When enargite-type Cu₃PSe₄ is calculated with r²SCAN+rVV10, the shear modulus is 31 GPa and the Young's modulus is 83 GPa.

When Y₂AlGe₃ (#62) is calculated with r2SCAN meta-GGA, the shear modulus is 45 GPa and the Young's modulus is 113 GPa.

When Dy₃Co₂Ge₄ (#12) is calculated with r2SCAN meta-GGA, the shear modulus is 61 GPa and the Young's modulus is 152 GPa.

We ran a fit to the RPA's screening (on r²SCAN's bands) on chalcopyrite AgGaS₂ (#122) and found that its inverse range of the screening is 1.27 Å⁻¹.

We ran r2SCAN meta-GGA on CaGdAlO₄ (#39) and found that its largest atomic moment is 6.85 μB, its magnetisation is 0.00 T and its lead of parallel spins over the best other order is -1.1 meV per magnetic atom.

When the (11-20) surface of Hf3OsCu2 (P-3m1) is calculated with r2SCAN meta-GGA, the surface energy is 2.0 J/m².

When Hg3TiS2F6 (P-3m1) is calculated with r²SCAN+U+rVV10, the calculated band gap is 3.3 eV.

We ran r2SCAN meta-GGA on ordered In₁.₅Al₀.₅O₃ (#146) and found that its density is 6.73 g/cm³, its energy above competing phases is 61 meV/atom and its cohesive energy is 4.94 eV/atom.

We ran r²SCAN+rVV10 on Mg₂CdZn₂Te₅ (#119) and found that its volume is 31 Å³ per atom.

When Na4Sr2SiAs4 (Cc) is calculated with Meep, on r²SCAN with the gap of HSE06, the efficiency of a flat lens's zone at 365 nm is 11.6 %.

We ran r2SCAN meta-GGA on Nb2Ru3Zn (P-3m1) and found that its spin polarisation of the current, negative for the minority spin is 0.00 %, its lowest plasma frequency of any direction is 2.34 eV, its highest plasma frequency of any direction is 2.45 eV, its resistivity times mean free path is 43.0 10⁻¹⁶ Ω m², its resistivity times mean free path, along the best axis is 39.8 10⁻¹⁶ Ω m² and its resistivity times mean free path, along the worst axis is 44.9 10⁻¹⁶ Ω m².

When Ti₈C₂N₃ (#12) is calculated with anisotropic Eliashberg theory in r²SCAN, the superconducting temperature by anisotropic Eliashberg theory in r2SCAN, with any correction for spin-orbit coupling is 0.3 K.

We ran HSE06 hybrid DFT on CsAgCu₂Cl₄ (#23) and found that its calculated least direct gap is 4.20 eV.

We ran r2SCAN meta-GGA on a (101̄0)-oriented surface of ErCdGa (#189) and found that its surface energy is 1.4 J/m².

When ordered HoGe₀.₂₅Si₀.₇₅ (#25) is calculated with r²SCAN, for the best-conducting or the mean polarisation (remark: above a zero of ε1 at 1.54 eV that is too damped to count), the energy of the lowest plasmon for the best-conducting or the mean polarisation is 15.27 eV.

When LuZn₃GaO₆ (#160) is calculated with Boltzmann equation in r²SCAN, the share of the lattice thermal conductivity that is tunnelling between modes at 300 K by the Boltzmann equation in r2SCAN is 1.28 %, the ratio of the best direction's lattice thermal conductivity to the worst's at 300 K by the Boltzmann equation in r2SCAN is 2.26, the lattice thermal conductivity in its worst direction at 300 K by the Boltzmann equation in r2SCAN is 10.37 W/(m K), the mean width of the phonons, as a share of their frequency, at 300 K by the Boltzmann equation in r2SCAN is 1.46 % and the mean lattice thermal conductivity in r2SCAN at 300 K is 19.0 W/(m K).